DFT results

## CH2 on ruthenium(0001) with a chd precoverage of 1.9 per nm², 1.59 nm² cell, chd: 1,3-cyclohexadiene
rev-vdW-DF2 results
remark: this method missed its lab check on clean surfaces; the clean surface's cell may differ in width
change in E_ads with respect to the pristine surface (positive = less strongly bound): 0.14 eV

## CHOH adsorbate on Rh(111) precovered with acetylacetonate (acac) at an areal density of 1.9 nm⁻², 1.57 nm² cell, acac: acetylacetonate
optB88-vdW//rev-vdW-DF2 results
remark: the same calculation in rev-vdW-DF2 missed its lab check on clean surfaces; the clean surface's cell may differ in width
change in E_ads with respect to the pristine surface (positive = less strongly bound): -0.14 eV

## atomic H adsorbed on Mo(321) precovered with 2.4 acac per nm², 1.67 nm² cell, acac: acetylacetonate
optB88-vdW//rev-vdW-DF2 results
remark: the same calculation in rev-vdW-DF2 missed its lab check on clean surfaces; the clean surface's cell may differ in width
change in E_ads with respect to the pristine surface (positive = less strongly bound): 0.02 eV